Calculated properties

We ran r²SCAN on tetragonal Cu4CdFeIn2Te8 (space group No. 81) and found that its shear modulus μ is 17 GPa and its modulus of elasticity in tension is 47 GPa.
We ran r²SCAN on orthorhombic Hf2Ni3Si4 (space group No. 64) and found that its shear modulus μ is 105 GPa and its modulus of elasticity in tension is 266 GPa.
When hexagonal cesium magnesium triiodide (CsMgI3) (space group No. 194) is calculated with r2SCAN+rVV10, the shear modulus μ is 5 GPa and the modulus of elasticity in tension is 13 GPa.
When orthorhombic Sc2ZnTe (space group No. 63) is calculated with r²SCAN, the shear modulus μ is 32 GPa and the modulus of elasticity in tension is 82 GPa.
We ran r2SCAN+rVV10 on rhombohedral Zn3BePoTe3 (space group No. 160) and found that its shear modulus μ is 26 GPa and its modulus of elasticity in tension is 67 GPa.
We ran r²SCAN on triclinic Ag3Nb4O12 (space group No. 2) and found that its shear modulus μ is 26 GPa and its modulus of elasticity in tension is 71 GPa.
We ran r²SCAN on monoclinic Cu3MoAsSe3 (space group No. 8) and found that its shear modulus μ is 25 GPa and its modulus of elasticity in tension is 64 GPa.
When orthorhombic La6Zn2O6Te2Se3 (space group No. 44) is calculated with r²SCAN, the shear modulus μ is 27 GPa and the modulus of elasticity in tension is 71 GPa.